DFT results

crystal; system; functional; shortest Ti–N bond length [angstrom]; max. Ti-N bond distance [angstrom]; interatomic distance of the Ti-C bond (substrate to adsorbate) [angstrom]
clean TiN(100); "surface Ti atom (bonded to 5 N, and to 2 C of the adsorbate; 0.1 Å below the adsorbate-free surface's top heavy atom) beside intact adsorbed thiophene, at a coverage of 0.86/nm²"; r2SCAN+rVV10; 2.06; 2.13; 2.75